Calculated properties

| compound | case | functional | remark | ⁷¹Ga QCC (C_Q) [MHz] | quadrupolar asymmetry |
|---|---|---|---|---|---|
| low-density a-InGaZnO4 (ρ = 5.53 g/cm³) | Ga atom (bonded to 4 O; 2.95 Å from the defect) at interstitial H (charge +1; as a hydroxyl; nearest metals In at 2.7 Å, In at 2.7 Å, Ga at 2.9 Å, In at 3.6 Å and Ga at 4.0 Å) | r2SCAN | such values missed their lab check; a learned potential made the glass | 16.0 | 0.46 |